DFT results

When the (100) tetragonal PdPtGe surface [I-4m2, No. 119] (6.0-Å-thick slab) is calculated with r2SCAN+SOC, the computed band gap is 0.00 eV.
We ran DFT-LDA on the (001) surface of Ca2NbN3 [C2/c] (10.5 Å film) and found that its computed band gap is 1.70 eV.
We ran HSE on the (001) orthorhombic La₂PtPd₂ surface [Immm, No. 71] (12.1-Å-thick slab) and found that its computed band gap is 0.00 eV.
We ran r²SCAN on the (11-20) surface of In2Al3P5 [R3m] (4.0 Å film) and found that its computed band gap is 2.44 eV.